First-principles data

* Al6AuSr [No. 123]: r2SCAN plasma energy (a) 4.6 eV, plasma energy (c) 4.0 eV
* HfTa2 [P63/mmc]: r2SCAN plasma energy 3.2 eV, root mean square Fermi speed 0.22 ×10⁶ m/s, coupling weighted logarithmic mean phonon energy 9.5 meV, coupling weighted root mean square phonon energy 11 meV, lambda times mean square phonon energy 140 meV², phonon energy below which half of lambda lies 10 meV
* ScPdGa [Pnma]: r2SCAN plasma energy (a) 5.6 eV, plasma energy (b) 4.4 eV, plasma energy (c) 3.7 eV
* InPdSm [No. 189]: r2SCAN plasma energy (a) 2.9 eV, plasma energy (c) 4.5 eV
* AlGaZnZr [No. 47]: r2SCAN plasma energy (a) 5.9 eV, plasma energy (b) 5.6 eV, plasma energy (c) 5.7 eV
* Hf3N [No. 182]: PBEsol + SOC plasma energy (a) 1.6 eV, plasma energy (c) 2.8 eV
* WGe2 [No. 139]: PBEsol + SOC plasma energy (a) 2.9 eV, plasma energy (c) 4.1 eV
* GaIr2Fe4Si [No. 115]: PBEsol plasma energy (carriers by spin, majority) 3.3 eV, states at Fermi level (carriers by spin, majority) 0.17 per eV per atom, electron phonon coupling lambda (carriers by spin, majority) 0.15, transport electron phonon coupling (carriers by spin, majority) 0.16, plasma energy (carriers by spin, minority) 1.7 eV, states at Fermi level (carriers by spin, minority) 0.31 per eV per atom
* IrRhScSi2 [No. 119]: PBEsol + SOC plasma energy (a) 3.8 eV, plasma energy (c) 5.3 eV
* In3Se4 [No. 166]: r2SCAN plasma energy 3.3 eV, root mean square Fermi speed 0.89 ×10⁶ m/s, coupling weighted logarithmic mean phonon energy 6.5 meV, coupling weighted root mean square phonon energy 9.1 meV, lambda times mean square phonon energy 60 meV², phonon energy below which half of lambda lies 6.4 meV
* YTe2 [No. 129]: PBEsol + SOC plasma energy 4.7 eV, root mean square Fermi speed 1.12 ×10⁶ m/s, states of both spins at Fermi level 0.19 per eV per atom, electron phonon coupling lambda 0.45, transport electron phonon coupling 0.61, phonon energy below which half of the transport coupling lies 10 meV
* Ca2PdGe3 [P6/mmm]: r2SCAN plasma energy 3.4 eV, root mean square Fermi speed 0.67 ×10⁶ m/s, coupling weighted logarithmic mean phonon energy 14 meV, coupling weighted root mean square phonon energy 17 meV, lambda times mean square phonon energy 80 meV², phonon energy below which half of lambda lies 11 meV
* Au2Sr [No. 74]: PBEsol + SOC plasma energy 4.5 eV, root mean square Fermi speed 0.76 ×10⁶ m/s, states of both spins at Fermi level 0.32 per eV per atom, electron phonon coupling lambda 0.24, transport electron phonon coupling 0.24, phonon energy below which half of the transport coupling lies 6.8 meV
* ZrTiSbP [P63mc]: PBEsol + SOC plasma energy (a) 2.2 eV, plasma energy (c) 1.8 eV
* Al3Ni2La [No. 63]: r2SCAN plasma energy 3.3 eV, root mean square Fermi speed 0.41 ×10⁶ m/s, coupling weighted logarithmic mean phonon energy 18 meV, coupling weighted root mean square phonon energy 23 meV, lambda times mean square phonon energy 120 meV², phonon energy below which half of lambda lies 17 meV
* PtBaSi [No. 198]: PBEsol + SOC plasma energy 2.2 eV, root mean square Fermi speed 0.44 ×10⁶ m/s, coupling weighted logarithmic mean phonon energy 15 meV, coupling weighted root mean square phonon energy 22 meV, lambda times mean square phonon energy 96 meV², phonon energy below which half of lambda lies 13 meV
* B11 ZrAg [P4/nmm]: r2SCAN plasma energy (a) 4.6 eV, plasma energy (c) 4.2 eV
* Ti3MgN [No. 221]: r2SCAN plasma energy 3.2 eV, root mean square Fermi speed 0.32 ×10⁶ m/s, states of both spins at Fermi level 0.58 per eV per atom, electron phonon coupling lambda 0.35, transport electron phonon coupling 0.38, phonon energy below which half of the transport coupling lies 24 meV
* Pd3YS4 [No. 223]: r2SCAN plasma energy 2.5 eV, root mean square Fermi speed 0.28 ×10⁶ m/s, states of both spins at Fermi level 0.58 per eV per atom, electron phonon coupling lambda 0.61, transport electron phonon coupling 0.68, phonon energy below which half of the transport coupling lies 11 meV
* NiWP [No. 189]: PBEsol + SOC plasma energy (a) 2.6 eV, plasma energy (c) 2.6 eV
* Al3Ga2Ba3 [No. 194]: r2SCAN plasma energy 2.7 eV, root mean square Fermi speed 0.40 ×10⁶ m/s, coupling weighted logarithmic mean phonon energy 12 meV, coupling weighted root mean square phonon energy 16 meV, lambda times mean square phonon energy 160 meV², phonon energy below which half of lambda lies 12 meV
* PtSrSi [No. 198]: r2SCAN plasma energy 2.7 eV, root mean square Fermi speed 0.62 ×10⁶ m/s, states of both spins at Fermi level 0.17 per eV per atom, electron phonon coupling lambda 0.16, transport electron phonon coupling 0.16, phonon energy below which half of the transport coupling lies 14 meV
* ZrNb2C2 [Immm]: r2SCAN plasma energy 4.1 eV, root mean square Fermi speed 0.56 ×10⁶ m/s, coupling weighted logarithmic mean phonon energy 31 meV, coupling weighted root mean square phonon energy 44 meV, lambda times mean square phonon energy 560 meV², phonon energy below which half of lambda lies 27 meV
* PrRu2Ge2 [I4/mmm]: r2SCAN plasma energy 4.4 eV, root mean square Fermi speed 0.59 ×10⁶ m/s, states of both spins at Fermi level 0.40 per eV per atom, electron phonon coupling lambda 0.27, transport electron phonon coupling 0.28, phonon energy below which half of the transport coupling lies 13 meV